First-principles data

indium zinc oxide (amorphous, 2 In per 1 Zn), In atom (bonded to 6 O at 2.08 to 2.30 Å), quenched, defect-free, sample ID 3 | HSE06 on r²SCAN geometries (remark: such values missed their lab check, which had only other elements; a learned potential made the glass) | quadrupole coupling C_Q of ¹¹⁵In: -175 MHz
amorphous oxide with a metal composition of In:Ga:Zn = 3:1:2, In atom (bonded to 5 O; to 6 O without the defect; 2.28 Å from the defect) at an O vacancy with one H 2.3 Å away (charge -1; as H on metal; the missing O was bonded to 3 In and 1 Ga; the metals nearest to the vacant site are Ga at 1.8 Å, In at 2.1 Å, In at 2.3 Å, In at 2.7 Å and Zn at 3.0 Å) | HSE06 on r²SCAN geometries (remark: such values missed their lab check, which had only other elements; a learned potential made the glass; the structure isn't a minimum in HSE06; it may ionize in a larger cell; metals trap two of the electrons, and in HSE06 such forms are almost never as stable as charge +1; the sign means little, as η is near 1) | quadrupole coupling C_Q of ¹¹⁵In: -123 MHz
indium gallium oxide (amorphous, 3 In per 1 Ga), In atom (bonded to 5 O; 3.98 Å from the defect) at an O vacancy (charge +2; the missing O was bonded to 3 In and 1 Ga; nearest metals Ga at 2.0 Å, In at 2.3 Å, In at 2.7 Å, In at 2.8 Å and In at 3.1 Å) | HSE06 on r²SCAN geometries (remark: such values missed their lab check, which had only other elements; a learned potential made the glass; the sign means little, as η is near 1) | quadrupole coupling C_Q of ¹¹⁵In: -140 MHz
amorphous In-Ga-Zn oxide (In:Ga:Zn = 10:1:1), In atom (bonded to 6 O; 3.80 Å from the defect) at an O vacancy (charge +2; the missing O was bonded to 2 In and 1 Zn; nearest metals In at 2.4 Å, Zn at 2.5 Å, In at 2.6 Å, In at 3.3 Å and In at 3.6 Å) | DFT (r2SCAN) (remark: such values missed their lab check, which had only other elements; a learned potential made the glass; the structure isn't a minimum in HSE06; includes a lasting rearrangement of the glass) | quadrupole coupling C_Q of ¹¹⁵In: 129 MHz | field-gradient asymmetry η: 0.75
amorphous oxide with a metal composition of In:Ga:Zn = 4:1:1, In atom (bonded to 6 O; 2.71 Å from the defect) at an O vacancy holding two H (charge +2; as one H on metal and a hydroxyl; the missing O was bonded to 3 In and 1 Zn; nearest metals In at 2.1 Å, In at 2.3 Å, Zn at 2.3 Å, In at 2.6 Å and Ga at 3.3 Å) | LAK on r²SCAN geometries (remark: such values missed their lab check, which had only other elements; a learned potential made the glass) | quadrupole coupling C_Q of ¹¹⁵In: -144 MHz
amorphous In-Ga oxide (In:Ga = 2:1), In atom (bonded to 5 O; 3.62 Å from the defect) at an O vacancy (charge +2; the missing O was bonded to 1 In and 2 Ga; nearest metals Ga at 2.1 Å, In at 2.2 Å, Ga at 2.6 Å, Ga at 2.8 Å and In at 3.6 Å) | LAK on r²SCAN geometries (remark: such values missed their lab check, which had only other elements; a learned potential made the glass; includes a lasting rearrangement of the glass; the sign means little, as η is near 1) | quadrupole coupling C_Q of ¹¹⁵In: -306 MHz
amorphous oxide with a metal composition of In:Ga:Zn = 3:2:1, In atom (bonded to 5 O; to 6 O without the defect; 3.71 Å from the defect) at an O vacancy holding one H (charge -1; as H on metal; the missing O was bonded to 2 In and 1 Ga; nearest metals In at 1.9 Å, In at 2.1 Å, Ga at 2.4 Å, Ga at 3.3 Å and Ga at 3.4 Å) | DFT (r2SCAN) (remark: such values missed their lab check, which had only other elements; a learned potential made the glass; it may ionize in a larger cell; metals trap two of the electrons, and in HSE06 such forms are almost never as stable as charge +1) | quadrupole coupling C_Q of ¹¹⁵In: 220 MHz | field-gradient asymmetry η: 0.77
indium gallium oxide (amorphous, 1 In per 2 Ga), In atom (bonded to 5 O; to 6 O without the defect; 2.22 Å from the defect) at an O vacancy (charge +2; the missing O was bonded to 1 In and 2 Ga; nearest metals Ga at 2.0 Å, Ga at 2.1 Å, In at 2.2 Å, Ga at 3.3 Å and Ga at 3.5 Å) | LAK on r²SCAN geometries (remark: such values missed their lab check, which had only other elements; a learned potential made the glass) | quadrupole coupling C_Q of ¹¹⁵In: -206 MHz
indium zinc oxide (amorphous, 1 In per 3 Zn), In atom (bonded to 5 O; 3.29 Å from the defect) at interstitial H (charge +1; as a hydroxyl; nearest metals Zn at 2.3 Å, Zn at 2.4 Å, In at 2.7 Å, Zn at 2.9 Å and Zn at 3.2 Å) | HSE06 on r²SCAN geometries (remark: such values missed their lab check, which had only other elements; a learned potential made the glass; includes a lasting rearrangement of the glass) | quadrupole coupling C_Q of ¹¹⁵In: -280 MHz
amorphous oxide with a metal composition of In:Ga:Zn = 3:1:1, In atom (bonded to 6 O; 3.59 Å from the defect) at an O vacancy with one H 2.9 Å away (charge -1; as H on metal; the missing O was bonded to 2 In, 1 Ga and 1 Zn; the metals nearest to the vacant site are In at 1.4 Å, Ga at 1.7 Å, In at 2.5 Å, Zn at 2.5 Å and In at 3.6 Å) | DFT (r2SCAN) (remark: such values missed their lab check, which had only other elements; a learned potential made the glass; metals trap two of the electrons, and in HSE06 such forms are almost never as stable as charge +1) | quadrupole coupling C_Q of ¹¹⁵In: 94 MHz | field-gradient asymmetry η: 0.83
amorphous In-Zn oxide (In:Zn = 1:2), In atom (with a share of the trapped electrons; neighbours O at 2.06, 2.18 and 2.23 Å; nearest metal Zn at 2.64 Å; 1.6 Å from the defect) at an O vacancy with one H 4.2 Å away (charge -1; as H on metal; the missing O was bonded to 2 In and 2 Zn; the metals nearest to the vacant site are In at 1.6 Å, Zn at 2.0 Å, Zn at 2.5 Å, In at 3.1 Å and Zn at 3.3 Å) | DFT (r2SCAN) (remark: such values missed their lab check, which had only other elements; a learned potential made the glass; it may ionize in a larger cell; metals trap two of the electrons, and in HSE06 such forms are almost never as stable as charge +1) | quadrupole coupling C_Q of ¹¹⁵In: 343 MHz | field-gradient asymmetry η: 0.66
amorphous oxide with a metal composition of In:Ga:Zn = 2:1:1, In atom (bonded to 5 O; 2.99 Å from the defect) at interstitial H (charge -1; as a hydroxyl; nearest metals Zn at 2.6 Å, In at 2.7 Å, In at 3.0 Å, In at 3.1 Å and In at 3.1 Å) | LAK on r²SCAN geometries (remark: such values missed their lab check, which had only other elements; a learned potential made the glass; metals trap two of the electrons, and in HSE06 such forms are almost never as stable as charge +1; includes a lasting rearrangement of the glass) | quadrupole coupling C_Q of ¹¹⁵In: 138 MHz
indium zinc oxide (amorphous, 1 In per 1 Zn), In atom (bonded to 5 O; 3.93 Å from the defect) at an O vacancy with one H 2.0 Å away (charge -1; as H on metal; the missing O was bonded to 1 In and 3 Zn; the metals nearest to the vacant site are In at 1.6 Å, Zn at 1.9 Å, Zn at 2.1 Å, Zn at 2.6 Å and Zn at 3.3 Å) | DFT (r2SCAN) (remark: such values missed their lab check, which had only other elements; a learned potential made the glass; it may ionize in a larger cell; metals trap two of the electrons, and in HSE06 such forms are almost never as stable as charge +1; the sign means little, as η is near 1) | quadrupole coupling C_Q of ¹¹⁵In: -170 MHz | field-gradient asymmetry η: 0.92
amorphous In-Ga-Zn oxide (In:Ga:Zn = 2:3:1), In atom (bonded to 5 O; 3.86 Å from the defect) at an O vacancy holding one H (charge +1; as H on metal; the missing O was bonded to 2 In, 1 Ga and 1 Zn; nearest metals Ga at 2.1 Å, In at 2.2 Å, Zn at 2.3 Å, In at 2.9 Å and Ga at 3.5 Å) | DFT (r2SCAN) (remark: such values missed their lab check, which had only other elements; a learned potential made the glass) | quadrupole coupling C_Q of ¹¹⁵In: 169 MHz | field-gradient asymmetry η: 0.43
amorphous oxide with a metal composition of In:Ga:Zn = 5:1:6, In atom (bonded to 6 O at 2.07 to 2.31 Å), quenched, defect-free, sample ID 6 | HSE06 on r²SCAN geometries (remark: such values missed their lab check, which had only other elements; a learned potential made the glass) | quadrupole coupling C_Q of ¹¹⁵In: -213 MHz
indium zinc oxide (amorphous, 5 In per 1 Zn), In atom (bonded to 5 O; 2.64 Å from the defect) at interstitial H (charge +1; as a hydroxyl; nearest metals Zn at 2.4 Å, In at 2.6 Å, Zn at 2.7 Å, In at 2.7 Å and In at 2.8 Å) | HSE06 on r²SCAN geometries (remark: such values missed their lab check, which had only other elements; a learned potential made the glass) | quadrupole coupling C_Q of ¹¹⁵In: -220 MHz
amorphous oxide with a metal composition of In:Ga:Zn = 2:1:3, In atom (bonded to 5 O at 2.10 to 2.28 Å), quenched, defect-free, sample ID 4 | DFT (r2SCAN) (remark: such values missed their lab check, which had only other elements; a learned potential made the glass) | quadrupole coupling C_Q of ¹¹⁵In: 256 MHz | field-gradient asymmetry η: 0.61
amorphous oxide with a metal composition of In:Ga:Zn = 1:3:2, In atom (bonded to 6 O; to 5 O without the defect; 2.98 Å from the defect) at an O vacancy (charge +2; the missing O was bonded to 2 In and 1 Ga; nearest metals In at 2.2 Å, Ga at 2.8 Å, In at 3.0 Å, Zn at 3.2 Å and Ga at 3.3 Å) | LAK on r²SCAN geometries (remark: such values missed their lab check, which had only other elements; a learned potential made the glass) | quadrupole coupling C_Q of ¹¹⁵In: 328 MHz
amorphous form of In2O3, In atom (bonded to 6 O at 2.13 to 2.38 Å), quenched, defect-free, sample ID 5 | HSE06 on r²SCAN geometries (remark: such values missed their lab check, which had only other elements; a learned potential made the glass) | quadrupole coupling C_Q of ¹¹⁵In: 176 MHz
melt-quenched amorphous InGaZnO4 (quench rate 270 K/ps), In atom (with a share of the trapped electrons; neighbours O at 2.10, 2.14, 2.26, 2.29 and 2.61 Å; nearest metal Zn at 2.87 Å; 1.84 Å from the defect) at an O vacancy with one H 2.3 Å away (charge -1; as H on metal; the missing O was bonded to 2 In and 2 Zn; the metals nearest to the vacant site are Zn at 1.6 Å, In at 1.8 Å, Zn at 1.9 Å, In at 2.3 Å and Ga at 3.4 Å) | DFT (r2SCAN) (remark: such values missed their lab check, which had only other elements; a learned potential made the glass; it may ionize in a larger cell; metals trap two of the electrons, and in HSE06 such forms are almost never as stable as charge +1) | quadrupole coupling C_Q of ¹¹⁵In: 324 MHz | field-gradient asymmetry η: 0.73
amorphous In-Ga-Zn oxide (In:Ga:Zn = 1:1:2), In atom (bonded to 4 O at 2.06 to 2.16 Å), defect-free, quenched sample 8 | DFT (r2SCAN) (remark: such values missed their lab check, which had only other elements; a learned potential made the glass) | quadrupole coupling C_Q of ¹¹⁵In: -251 MHz | field-gradient asymmetry η: 0.89
indium gallium oxide (amorphous, 1 In per 5 Ga), In atom (bonded to 6 O; 3.46 Å from the defect) at interstitial H (charge -1; as H on metal; nearest metals Ga at 1.5 Å, Ga at 2.2 Å, Ga at 2.6 Å, Ga at 3.2 Å and Ga at 3.3 Å) | DFT (r2SCAN) (remark: such values missed their lab check, which had only other elements; a learned potential made the glass; usually not the lowest form at this charge) | quadrupole coupling C_Q of ¹¹⁵In: 240 MHz | field-gradient asymmetry η: 0.14